TASK on r2SCAN geometries run on heavily doped Ge (Fd-3m) with Tl substituting for 1.56% of the host atoms (6.8×10²⁰ cm⁻³), periodic array of neutral dopants, at the undoped r2SCAN lattice, no spin-orbit coupling, conduction band edge taken at L (remark: the same calculation in HSE06 missed its lab check; the band edge that is followed isn't the host's outermost in this method) finished: computed carrier-induced bandgap shift at matched hole density (undoped host, uniform neutralising background) = 0.008 eV
r²SCAN run on R3m InGaZnO₄ with Al substituted for 6.25% of the Zn atoms (7.7×10²⁰ cm⁻³), crystal with Ga and Zn in separate layers, periodic array of neutral dopants, at the undoped r2SCAN lattice, no spin-orbit coupling (remark: the same calculation in HSE06 missed its lab check) finished: computed ΔE_g (undoped host, same electron density, jellium background) = -0.001 eV, optical band gap widening (undoped host, same electron concentration, jellium background) = 1.007 eV, electron optical effective mass (undoped host, same electron concentration, jellium background) = 0.390 m_e, unscreened ω_p of the jellium-compensated pristine host at equal electron concentration = 1.65 eV
TASK on r2SCAN geometries run on In-doped Si₃Ge (P-4m2, 1.5×10²¹ cm⁻³, 4.17% of Si sites substituted), ordered alloy, periodic array of neutral dopants, site beside 2 Si and 2 Ge, at the undoped r2SCAN lattice, site symmetry mm2, no spin-orbit coupling (remark: the same calculation in HSE06 missed its lab check; another form is close in energy, and other methods may prefer it) finished: computed carrier-induced bandgap shift at matched hole density (undoped host, uniform neutralising background) = 0.034 eV, conductivity effective mass of the undoped host with an equal hole concentration in jellium = 0.345 m_e, unscreened plasma energy E_p of the host crystal with the same hole density compensated by jellium instead of dopant ions = 2.45 eV
r²SCAN run on bulk InP (F-43m) in which S substitutes for 6.25% of the P (N_S = 1.2×10²¹ cm⁻³), periodic array of neutral dopants, at the undoped r2SCAN+rVV10 lattice, no spin-orbit coupling (remark: the same calculation in HSE06 missed its lab check) finished: computed ΔE_g (undoped host, same electron density, jellium background) = -0.018 eV
r²SCAN run on fluorine-doped P6₃mc ZnO with 2.08% substitution on the oxygen sublattice (8.8×10²⁰ dopant atoms/cm³), periodic array of neutral dopants, at the undoped r2SCAN lattice, no spin-orbit coupling (remark: the same calculation in HSE06 missed its lab check) finished: computed ΔE_g (undoped host, same electron density, jellium background) = -0.018 eV, optical band gap widening (undoped host, same electron concentration, jellium background) = 1.162 eV, electron optical effective mass (undoped host, same electron concentration, jellium background) = 0.437 m_e, unscreened ω_p of the jellium-compensated pristine host at equal electron concentration = 1.67 eV
LAK on r2SCAN geometries run on GaAs (F-43m) with Sn on 1.56% of the Ga sites (3.4×10²⁰ cm⁻³), periodic array of neutral dopants, at the undoped r2SCAN lattice, no spin-orbit coupling (remark: the same calculation in HSE06 missed its lab check) finished: computed ΔE_g (undoped host, same electron density, jellium background) = -0.004 eV
TASK on r2SCAN geometries run on Si (Fd-3m) with Ga on 1.85% of the Si sites (9.2×10²⁰ cm⁻³), periodic array of neutral dopants, at the undoped r2SCAN lattice, no spin-orbit coupling (remark: the same calculation in HSE06 missed its lab check) finished: computed carrier-induced bandgap shift at matched hole density (undoped host, uniform neutralising background) = 0.020 eV, conductivity effective mass of the undoped host with an equal hole concentration in jellium = 0.339 m_e, unscreened plasma energy E_p of the host crystal with the same hole density compensated by jellium instead of dopant ions = 1.93 eV
r²SCAN run on InAs (F-43m) with Se on 3.12% of the As sites (5.6×10²⁰ cm⁻³), periodic array of neutral dopants, at the undoped r2SCAN+rVV10 lattice, no spin-orbit coupling (remark: the same calculation in HSE06 missed its lab check) finished: computed ΔE_g (undoped host, same electron density, jellium background) = -0.008 eV
LAK on r2SCAN geometries run on Ge (Fd-3m) with Al on 0.463% of the Ge sites (2.0×10²⁰ cm⁻³), periodic array of neutral dopants, at the undoped r2SCAN lattice, no spin-orbit coupling, conduction band edge taken at L (remark: the same calculation in HSE06 missed its lab check) finished: computed carrier-induced bandgap shift at matched hole density (undoped host, uniform neutralising background) = 0.001 eV, absorption-edge upshift ΔE (undoped host + jellium, same hole concentration p) = 0.282 eV, conductivity effective mass of the undoped host with an equal hole concentration in jellium = 0.268 m_e, unscreened plasma energy E_p of the host crystal with the same hole density compensated by jellium instead of dopant ions = 1.02 eV
HSE06 on r2SCAN geometries run on Ga-site-doped GaN (P63mc, [Sn]/([Sn]+[Ga]) = 2.78%, N_Sn = 1.2×10²¹ cm⁻³), periodic array of neutral dopants, at the undoped r2SCAN lattice, no spin-orbit coupling (remark: this method missed its lab check) finished: computed ΔE_g (undoped host, same electron density, jellium background) = -0.132 eV, optical band gap widening (undoped host, same electron concentration, jellium background) = 1.437 eV, electron optical effective mass (undoped host, same electron concentration, jellium background) = 0.436 m_e, unscreened ω_p of the jellium-compensated pristine host at equal electron concentration = 1.96 eV
r²SCAN run on β-Ga2O3 (C2/m) with Br on 5.56% of the O sites (3.2×10²¹ cm⁻³), periodic array of neutral dopants, site beside 3 Ga (1 of them tetrahedral), at the undoped r2SCAN lattice, no spin-orbit coupling (remark: the same calculation in HSE06 missed its lab check; forms that distort the whole host were lower) finished: computed ΔE_g (undoped host, same electron density, jellium background) = -0.043 eV, optical band gap widening (undoped host, same electron concentration, jellium background) = 1.880 eV, electron optical effective mass (undoped host, same electron concentration, jellium background) = 0.591 m_e, unscreened ω_p of the jellium-compensated pristine host at equal electron concentration = 2.72 eV
TASK on r2SCAN+rVV10 geometries run on substitutionally doped 2H-MoSe₂ (P63/mmc, Ta on Mo, site fraction 12.5%, N_Ta = 2.0×10²¹ cm⁻³), bulk layered crystal, periodic array of neutral dopants, at the undoped r2SCAN+rVV10 lattice, no spin-orbit coupling (remark: the same calculation in HSE06 missed its lab check) finished: computed carrier-induced bandgap shift at matched hole density (undoped host, uniform neutralising background) = 0.012 eV
TASK on r2SCAN geometries run on germanium-doped In₂O₃ (Ia-3) with [Ge_In] = 1.9×10²¹ cm⁻³ (6.25% of that sublattice), periodic array of neutral dopants, site beside 6 O, at the undoped r2SCAN lattice, site symmetry -3, no spin-orbit coupling (remark: the same calculation in HSE06 missed its lab check; another form is close in energy, and other methods may prefer it) finished: computed ΔE_g (undoped host, same electron density, jellium background) = -0.098 eV, optical band gap widening (undoped host, same electron concentration, jellium background) = 1.543 eV, electron optical effective mass (undoped host, same electron concentration, jellium background) = 0.458 m_e, unscreened ω_p of the jellium-compensated pristine host at equal electron concentration = 2.40 eV
r²SCAN run on H-doped SnO₂ (P42/mnm, 3.12% of O sites substituted, 1.7×10²¹ cm⁻³), periodic array of neutral dopants, at the undoped r2SCAN lattice, no spin-orbit coupling (remark: the same calculation in HSE06 missed its lab check) finished: computed ΔE_g (undoped host, same electron density, jellium background) = -0.012 eV, optical band gap widening (undoped host, same electron concentration, jellium background) = 1.813 eV, electron optical effective mass (undoped host, same electron concentration, jellium background) = 0.453 m_e, unscreened ω_p of the jellium-compensated pristine host at equal electron concentration = 2.29 eV
HSE06 on r2SCAN geometries run on β-Ga2O3 (C2/m) with Sn on 4.17% of the Ga sites (1.6×10²¹ cm⁻³), periodic array of neutral dopants, site beside 6 O, at the undoped r2SCAN lattice, site symmetry m, no spin-orbit coupling (remark: this method missed its lab check) finished: computed ΔE_g (undoped host, same electron density, jellium background) = -0.168 eV, optical band gap widening (undoped host, same electron concentration, jellium background) = 1.290 eV, electron optical effective mass (undoped host, same electron concentration, jellium background) = 0.450 m_e, unscreened ω_p of the jellium-compensated pristine host at equal electron concentration = 2.20 eV
TASK on r2SCAN geometries run on Si (Fd-3m) with Al on 0.781% of the Si sites (3.9×10²⁰ cm⁻³), periodic array of neutral dopants, at the undoped r2SCAN lattice, no spin-orbit coupling (remark: the same calculation in HSE06 missed its lab check) finished: computed carrier-induced bandgap shift at matched hole density (undoped host, uniform neutralising background) = 0.009 eV, conductivity effective mass of the undoped host with an equal hole concentration in jellium = 0.314 m_e, unscreened plasma energy E_p of the host crystal with the same hole density compensated by jellium instead of dopant ions = 1.30 eV
HSE06 on r2SCAN geometries run on O-site-doped ZnO (P63mc, [Br]/([Br]+[O]) = 6.25%, N_Br = 2.6×10²¹ cm⁻³), periodic array of neutral dopants, at the undoped r2SCAN lattice, no spin-orbit coupling (remark: this method missed its lab check) finished: computed ΔE_g (undoped host, same electron density, jellium background) = -0.273 eV, optical band gap widening (undoped host, same electron concentration, jellium background) = 1.819 eV, electron optical effective mass (undoped host, same electron concentration, jellium background) = 0.531 m_e, unscreened ω_p of the jellium-compensated pristine host at equal electron concentration = 2.62 eV
LAK on r2SCAN geometries run on InAs (F-43m) with Zn on 1.56% of the In sites (2.8×10²⁰ cm⁻³), periodic array of neutral dopants, at the undoped r2SCAN+rVV10 lattice, no spin-orbit coupling (remark: the same calculation in HSE06 missed its lab check) finished: computed carrier-induced bandgap shift at matched hole density (undoped host, uniform neutralising background) = 0.002 eV, absorption-edge upshift ΔE (undoped host + jellium, same hole concentration p) = 0.242 eV, conductivity effective mass of the undoped host with an equal hole concentration in jellium = 0.483 m_e, unscreened plasma energy E_p of the host crystal with the same hole density compensated by jellium instead of dopant ions = 0.890 eV
HSE06 on r2SCAN geometries run on bulk InAs (F-43m) in which Se substitutes for 6.25% of the As (N_Se = 1.1×10²¹ cm⁻³), periodic array of neutral dopants, at the undoped r2SCAN+rVV10 lattice, no spin-orbit coupling (remark: this method missed its lab check) finished: computed ΔE_g (undoped host, same electron density, jellium background) = -0.055 eV
HSE06 on r2SCAN geometries run on ZnO (P63mc) with Br on 2.78% of the O sites (1.2×10²¹ cm⁻³), periodic array of neutral dopants, at the undoped r2SCAN lattice, no spin-orbit coupling (remark: this method missed its lab check) finished: computed ΔE_g (undoped host, same electron density, jellium background) = -0.136 eV, optical band gap widening (undoped host, same electron concentration, jellium background) = 1.223 eV, electron optical effective mass (undoped host, same electron concentration, jellium background) = 0.437 m_e, unscreened ω_p of the jellium-compensated pristine host at equal electron concentration = 1.93 eV
HSE06 on r2SCAN geometries run on Ge-doped InGaZnO₄ (R3m, 11.1% of Zn sites substituted, 1.4×10²¹ cm⁻³), crystal with Ga and Zn in separate layers, periodic array of neutral dopants, at the undoped r2SCAN lattice, no spin-orbit coupling (remark: this method missed its lab check) finished: computed ΔE_g (undoped host, same electron density, jellium background) = -0.200 eV, optical band gap widening (undoped host, same electron concentration, jellium background) = 1.808 eV, electron optical effective mass (undoped host, same electron concentration, jellium background) = 0.593 m_e, unscreened ω_p of the jellium-compensated pristine host at equal electron concentration = 2.52 eV
TASK on r2SCAN geometries run on In₂O₃:Sn (Ia-3, [Sn] = 4.8×10²⁰ cm⁻³, 1.56% of In sites), periodic array of neutral dopants, site beside 6 O, at the undoped r2SCAN lattice, site symmetry -3, no spin-orbit coupling (remark: the same calculation in HSE06 missed its lab check; another form is close in energy, and other methods may prefer it) finished: computed ΔE_g (undoped host, same electron density, jellium background) = -0.025 eV, optical band gap widening (undoped host, same electron concentration, jellium background) = 0.746 eV, electron optical effective mass (undoped host, same electron concentration, jellium background) = 0.344 m_e, unscreened ω_p of the jellium-compensated pristine host at equal electron concentration = 1.38 eV
r²SCAN run on 4H-SiC (P63mc) with Sb on 2.78% of the C sites (1.3×10²¹ cm⁻³), periodic array of neutral dopants, site beside 4 Si (hexagonal), at the undoped r2SCAN lattice, site symmetry 3m, no spin-orbit coupling (remark: the same calculation in HSE06 missed its lab check; another form is close in energy, and other methods may prefer it) finished: computed ΔE_g (undoped host, same electron density, jellium background) = -0.012 eV, electron optical effective mass (undoped host, same electron concentration, jellium background) = 0.443 m_e, unscreened ω_p of the jellium-compensated pristine host at equal electron concentration = 2.05 eV
r²SCAN run on GaN (P63mc) with Si on 2.08% of the Ga sites (9.2×10²⁰ cm⁻³), periodic array of neutral dopants, at the undoped r2SCAN lattice, no spin-orbit coupling (remark: the same calculation in HSE06 missed its lab check) finished: computed ΔE_g (undoped host, same electron density, jellium background) = -0.017 eV, optical band gap widening (undoped host, same electron concentration, jellium background) = 1.316 eV, electron optical effective mass (undoped host, same electron concentration, jellium background) = 0.419 m_e, unscreened ω_p of the jellium-compensated pristine host at equal electron concentration = 1.73 eV
r²SCAN run on β-Ga₂O₃:F (C2/m) with [F] = 1.6×10²¹ cm⁻³ (2.78% of the O sites), periodic array of neutral dopants, site beside 3 Ga (1 of them tetrahedral), at the undoped r2SCAN lattice, site symmetry m, no spin-orbit coupling (remark: the same calculation in HSE06 missed its lab check; another form is close in energy, and other methods may prefer it) finished: computed ΔE_g (undoped host, same electron density, jellium background) = -0.020 eV, optical band gap widening (undoped host, same electron concentration, jellium background) = 1.356 eV, electron optical effective mass (undoped host, same electron concentration, jellium background) = 0.483 m_e, unscreened ω_p of the jellium-compensated pristine host at equal electron concentration = 2.13 eV
r2SCAN on r2SCAN+rVV10 geometries run on substitutionally doped 2H-MoTe₂ (P63/mmc, Ta on Mo, site fraction 12.5%, N_Ta = 1.6×10²¹ cm⁻³), bulk layered crystal, periodic array of neutral dopants, at the undoped r2SCAN+rVV10 lattice, no spin-orbit coupling (remark: the same calculation in HSE06 missed its lab check) finished: computed carrier-induced bandgap shift at matched hole density (undoped host, uniform neutralising background) = 0.011 eV
HSE06 on r2SCAN geometries run on Zn-site-doped ZnO (P63mc, [Sb]/([Sb]+[Zn]) = 2.78%, N_Sb = 1.2×10²¹ cm⁻³), periodic array of neutral dopants, at the undoped r2SCAN lattice, site symmetry 3m, no spin-orbit coupling (remark: this method missed its lab check; another form is close in energy, and other methods may prefer it) finished: computed ΔE_g (undoped host, same electron density, jellium background) = -0.136 eV, optical band gap widening (undoped host, same electron concentration, jellium background) = 1.223 eV, electron optical effective mass (undoped host, same electron concentration, jellium background) = 0.437 m_e, unscreened ω_p of the jellium-compensated pristine host at equal electron concentration = 1.93 eV
r²SCAN run on GaN (P63mc) with S on 1.39% of the N sites (6.1×10²⁰ cm⁻³), periodic array of neutral dopants, at the undoped r2SCAN lattice, no spin-orbit coupling (remark: the same calculation in HSE06 missed its lab check) finished: computed ΔE_g (undoped host, same electron density, jellium background) = -0.012 eV, optical band gap widening (undoped host, same electron concentration, jellium background) = 1.079 eV, electron optical effective mass (undoped host, same electron concentration, jellium background) = 0.370 m_e, unscreened ω_p of the jellium-compensated pristine host at equal electron concentration = 1.51 eV
HSE06 on r2SCAN geometries run on Ta-doped SnO₂ (P42/mnm, 4.17% of Sn sites substituted, 1.1×10²¹ cm⁻³), periodic array of neutral dopants, at the undoped r2SCAN lattice, no spin-orbit coupling (remark: this method missed its lab check) finished: computed ΔE_g (undoped host, same electron density, jellium background) = -0.113 eV, optical band gap widening (undoped host, same electron concentration, jellium background) = 1.437 eV, electron optical effective mass (undoped host, same electron concentration, jellium background) = 0.377 m_e, unscreened ω_p of the jellium-compensated pristine host at equal electron concentration = 2.05 eV
LAK on r2SCAN geometries run on R3m InGaZnO₄ with Ge substituted for 6.25% of the Ga atoms (7.7×10²⁰ cm⁻³), crystal with Ga and Zn in separate layers, periodic array of neutral dopants, at the undoped r2SCAN lattice, no spin-orbit coupling (remark: the same calculation in HSE06 missed its lab check) finished: computed ΔE_g (undoped host, same electron density, jellium background) = 0.010 eV, optical band gap widening (undoped host, same electron concentration, jellium background) = 0.990 eV, electron optical effective mass (undoped host, same electron concentration, jellium background) = 0.393 m_e, unscreened ω_p of the jellium-compensated pristine host at equal electron concentration = 1.64 eV
r²SCAN run on SiGe (F-43m) with In on 0.926% of the Si sites (2.2×10²⁰ cm⁻³), ordered alloy, periodic array of neutral dopants, at the undoped r2SCAN lattice, no spin-orbit coupling (remark: the same calculation in HSE06 missed its lab check) finished: computed carrier-induced bandgap shift at matched hole density (undoped host, uniform neutralising background) = 0.005 eV, conductivity effective mass of the undoped host with an equal hole concentration in jellium = 0.288 m_e, unscreened plasma energy E_p of the host crystal with the same hole density compensated by jellium instead of dopant ions = 1.02 eV
LAK on r2SCAN geometries run on In-site-doped InAs (F-43m) with 5.6×10²⁰ Mg atoms per cm³ (3.12% of that sublattice), periodic array of neutral dopants, at the undoped r2SCAN+rVV10 lattice, no spin-orbit coupling (remark: the same calculation in HSE06 missed its lab check) finished: computed carrier-induced bandgap shift at matched hole density (undoped host, uniform neutralising background) = 0.005 eV, absorption-edge upshift ΔE (undoped host + jellium, same hole concentration p) = 0.357 eV, conductivity effective mass of the undoped host with an equal hole concentration in jellium = 0.492 m_e, unscreened plasma energy E_p of the host crystal with the same hole density compensated by jellium instead of dopant ions = 1.25 eV